Calculated properties

NbS3TeW in P3m1, No. 156 by PBEsol (remark: doubtful: it includes the strain energy of another functional's geometry) -> enthalpy of formation -0.8 eV atom⁻¹
BaSrCu4 in P6/mmm by SCAN (remark: doubtful: it includes the strain energy of another functional's geometry) -> enthalpy of formation 0.0 eV atom⁻¹
GeNb2Ni2Si in Imma, No. 74 by PBEsol -> enthalpy of formation -0.6 eV atom⁻¹
trinickel silicide (Ni3Si) in Fm-3m, No. 225 by MACE-MPA-0 (machine-learned potential) -> enthalpy of formation -0.4 eV atom⁻¹ [measured: Ni3Si (Pm-3m): formation enthalpy = -149 kJ/mol, or -0.386 eV/atom (298 K)]
Pd3Sr2 in Immm, No. 71 by optB86b-vdW (remark: doubtful: it includes the strain energy of another functional's geometry) -> enthalpy of formation -0.6 eV atom⁻¹
MgZn5O6 in P-3m1 by MACE-MPA-0 (machine-learned potential) -> enthalpy of formation -1.7 eV atom⁻¹
Cd3In2O6 in R3m, No. 160 by BEEF-vdW -> enthalpy of formation -1.3 eV atom⁻¹
In4Bi2SbSe in I-42m by PBEsol -> enthalpy of formation 0.0 eV atom⁻¹
CdY4Zn2Al in R-3m by HSE06 -> enthalpy of formation -0.4 eV atom⁻¹
AgIr10Ni in I4/mmm, No. 139 by LDA (remark: doubtful: it includes the strain energy of another functional's geometry) -> enthalpy of formation 0.1 eV atom⁻¹
MoTi5 in P4/mmm, No. 123 by HSE06 -> enthalpy of formation 0.1 eV atom⁻¹
AlCu2S4Tl in I-4, No. 82 by HSE06 -> enthalpy of formation -0.6 eV atom⁻¹
Ba2O2Te in C2/m, No. 12 by r2SCAN+D3(BJ)-ATM -> enthalpy of formation -2.0 eV atom⁻¹
Nb3Mo2Rh in P4/mmm by PBEsol -> enthalpy of formation -0.2 eV atom⁻¹
AgGeInS4 in I-4, No. 82 by RPA@r2SCAN (remark: doubtful: it includes the strain energy of another functional's geometry) -> enthalpy of formation -0.6 eV atom⁻¹
BeMg3TeS3 in R3m by PET-MAD-S 1.6 (machine-learned potential) -> enthalpy of formation -1.3 eV atom⁻¹
sodium hexafluorotantalate (NaTaF6) in P4_2/mcm, No. 132 by mBEEF -> enthalpy of formation -3.4 eV atom⁻¹
InGaAl2P4 in Cm by HSE06 -> enthalpy of formation -0.6 eV atom⁻¹
BeCd3Te4 in P-43m, No. 215 by SevenNet-l3i5 (machine-learned potential) -> enthalpy of formation -0.4 eV atom⁻¹
HgI4Mg2 in R-3m, No. 166 by optB86b-vdW -> enthalpy of formation -1.2 eV atom⁻¹
AlCa2SiZn2 in P-6m2, No. 187 by PET-OMAD-S (machine-learned potential) -> enthalpy of formation -0.3 eV atom⁻¹
BGa2InN3P in Cm, No. 8 by optB86b-vdW (remark: doubtful: it includes the strain energy of another functional's geometry) -> enthalpy of formation -0.2 eV atom⁻¹
BaAgAuGa2 in Imm2 by HSE06 -> enthalpy of formation -0.5 eV atom⁻¹
Sb2SiTe4 in R-3m, No. 166 by MS-B86bl (remark: doubtful: it includes the strain energy of another functional's geometry) -> enthalpy of formation 0.0 eV atom⁻¹